Calculated properties

Formula; Symmetry; Case; Theory; Result
Mg2Zn3SeS4; I-4m2; (118) surface; DFT (r2SCAN); γ_surf 0.61 J m-2
tetragonal Zn2AgBO4; #121; -; r2SCAN+rVV10; "ρ_calc 6.33 g/cc; signed distance to the hull of all other phases (positive above) 36 meV atom⁻¹; cohesion energy 4.70 eV per atom"
monoclinic Zn2CdS3; #9; -; r2SCAN+rVV10; compression modulus 74 GPa
trigonal HfCdN2 (11-20); #156; -; DFT (r2SCAN); γ_surf 1.53 J m-2
Li2BeSiO4; Pc; -; DD-r2SCANH; calculated energy band gap 10.38 eV
Sr8RhZr7O24; P-1; (02-1) surface; DFT (r2SCAN); γ_surf 1.25 J m-2
α-PtNa2O3; -; -; r2SCAN (on a learned potential's structures, which DFT didn't relax again where its forces were small, with any size correction from that potential's own relaxations); copper interstitial migration energy along the most favorable pathway 0.121 eV
orthorhombic TaK3Te4; #62; -; r2SCAN+rVV10; calculated energy band gap 1.66 eV
double perovskite ReSr2LiO6; #87; -; hybrid DFT (HSE06); "calculated lowest direct bandgap 3.42 eV; calculated band-gap energy (incl. SOC) 3.38 eV; ρ_calc 6.32 g/cc"
Cd4ZnTe5; I-4; -; r2SCAN+rVV10; "ionisation energy of a hydrogen-like donor 12.1 meV; effective donor Bohr radius aD 56.5 Å; static dielectric constant for point-charge screening 10.5"
Y2Zn5Si; P21/m; -; r2SCAN+rVV10; calculated energy band gap 0.00 eV
Hf4O; Cmce; -; r2SCAN+rVV10; volume 18.1 Å3/atom